Computed values

r2SCAN + transition-state theory predicts that interstitial H2 in a-InGaZnO with In:Ga:Zn = 2:1:3 (averaged over sites lining the voids) (remark: a learned potential made the glass; not checked against measurements) has a log10 of the lowest-barrier hop rate per second, H2 → H on metal + hydroxyl, charge 0, 100 °C of 6.3, a log10 of the lowest-barrier hop rate per second, H2 → H on metal + hydroxyl, charge 0, 250 °C of 8.0 and a log10 of the lowest-barrier hop rate per second, H2 → H on metal + hydroxyl, charge 0, 400 °C of 8.9.